{"formula": "Pd2Sn", "sg": "P-62m", "xc": "PET-OMAD-S (machine-learned potential)", "E_f [eV per atom]": -0.57}
{"formula": "GeSb2Se2Te2", "sg": "R-3m", "xc": "r2SCAN+rVV10", "remark": "doubtful: it includes the strain energy of another functional's geometry", "E_f [eV per atom]": -0.02}